Calculated properties

According to GGA-PBEsol, an In<sub>Zn</sub> center in ZnN<sub>2</sub>O<sub>6</sub> in No. 205 (substituted fraction x = 1/4) has a substitution energy of 1.49 eV.
At the r²SCAN level, Zn substituting for Ga in Li2IrGa in F-43m (1 in 8) shows a density of states within about 0.4 eV of the Fermi level of 0.267 states/eV per atom.
According to GGA-PBEsol, a Br<sub>S</sub> center (site 3 of 3) in Pb<sub>3</sub>S<sub>2</sub>Se in No. 2 (substituted fraction x = 1/12) (remark: doubtful) has a substitution energy of -0.29 eV.
At the r²SCAN level, a (1 0 0)-oriented CoMnCTe surface in No. 31 (film 8.8 angstroms in thickness) shows a magnetic moment of 0.62 μB/atom.